Simulation summary

Crystal & Space group & Functional & Remark & CBM effective mass [m_e] \\
\hline
NbBiO$_2$Cl$_4$ & Pm, #6 & r2SCAN+rVV10 & - & 0.84 \\
BiI$_2$Cl & C2/m, #12 & DFT-r2SCAN & - & 0.39 \\
CuNa$_2$P & Cmcm, #63 & r2SCAN+rVV10 & - & 0.27 \\
TcMnTl$_2$Cl$_6$ & C2/m, #12 & r2SCAN+rVV10 & - & 3.55 \\
CdSrSbBr & P-3m1, #164 & DFT-r2SCAN & - & 0.15 \\
CaGe3Te4 & Pm-3m & r2SCAN+rVV10 & - & 0.18 \\
RhSeCl & P6$_3$mc, #186 & r2SCAN+rVV10 & - & 1.36 \\
paraelectric antimony sulfoiodide & Pnma, #62 & DFT-r2SCAN & - & 0.39 \\
NaAcS2 & R-3m & DFT-r2SCAN & - & 0.61 \\
LiMnAs & P4/nmm & r2SCAN+rVV10 & - & 0.73 \\
Cd$_4$KP$_3$ & R-3m, #166 & DFT-r2SCAN & - & 0.10 \\
ScCdAgI$_6$ & P312, #149 & r2SCAN+rVV10 & - & 0.54 \\
Sr6Si2NH & P4/m & DFT-r2SCAN & - & 0.54 \\
NaAgSe & Pca21 & DFT-r2SCAN & - & 0.21 \\
PaYBa$_2$O$_6$ & Fm-3m, #225 & DFT-r2SCAN & or more & 50.00 \\
TiYSbO$_6$ & P312, #149 & DFT-r2SCAN & - & 1.22 \\
3R-copper aluminum oxide & - & DFT-r2SCAN & - & 0.75 \\
Pb2SnGeS4 & Cm & DFT-r2SCAN & - & 0.28 \\
GaSbCl & P-3m1, #164 & r2SCAN+rVV10 & - & 0.14 \\
W2XeS4 & P-6m2 & r2SCAN+rVV10 & - & 0.46 \\
Tl2BaSe2 & R-3m & r2SCAN+rVV10 & - & 0.47 \\
copper(I) selenocyanate (CuSeCN) & P6$_3$mc, #186 & DFT-r2SCAN & - & 0.85 \\
Pb$_2$IBr$_2$Cl & Pmn2$_1$, #31 & r2SCAN+rVV10 & - & 0.49 \\
Ba2H3Br & P-3m1 & r2SCAN+rVV10 & - & 0.53 \\